First-principles data

| Compound | Space group | measured | Functional | Remark | Result |
|---|---|---|---|---|---|
| CaMgSnS4 | Pmc21 | - | HSE06 | - | theoretical band gap E$_g$ 1.97 eV |
| CaSc2HfTe6 | P-31m | - | r2SCAN+rVV10 | - | formation enthalpy -1.36 eV/atom |
| Na$_2$Mo$_2$S$_3$ | P$\bar{1}$ | - | r2SCAN | - | calculated density 4.06 g/cm³; energy relative to the most stable decomposition products 53 meV per atom; atomization energy per atom 4.19 eV/atom |
| (130) Sr$_2$SnO surface | Cmcm | - | r2SCAN | - | electron work function 2.94 eV |
| barium hydride | Fm$\bar{3}$m | BaH2 (C29, Pnma): density 4.21 g/cm³ | r2SCAN | - | calculated density 3.64 g/cm³; energy relative to the most stable decomposition products 41 meV per atom; atomization energy per atom 2.83 eV/atom |
| Zn$_{11}$Ga$_6$Ti$_6$O$_{32}$ | R$\bar{3}$m | - | HSE06 | - | formation enthalpy -2.19 eV/atom |
| (101) Na$_3$PtAg$_2$Sn$_3$ surface | Pnma | - | RPBE | relaxed again to a volume 8% larger than its try's | H adsorption energy (RPBE) -0.16 eV; *CH$_3$ adsorption energy ΔE from RPBE 0.81 eV; RPBE adsorption energy difference ΔE_H − ΔE_CH$_3$ -0.97 eV |
| K3O | P63/mcm | - | r2SCAN+D3 | - | net magnetization 0.00 μB per atom |